compound, space group, system, functional, remark, result
VSe, P6₃/mmc, "vanadium-site Rh (Rh_V), 1 in 18", r2SCAN, not the ground state, substitution energy 1.19 eV
Ti₁₃Ni₂, P1̄, -, PBEsol, -, density of states within about 0.4 eV of the Fermi level 1.315 states/eV per atom
NaSr₂Ta₃O₉, P3̄m1, "neutral Sr antisite on the Ta site (Sr_Ta) (site 1 of 2), 45-atom cell, from the pure elements", PBEsol, doubtful, defect formation energy 0.79 eV
InSbGeTe₄, R3m, "neutral Ge vacancy (V_Ge), 28-atom cell, from the pure elements", r²SCAN+rVV10, -, defect formation energy 0.61 eV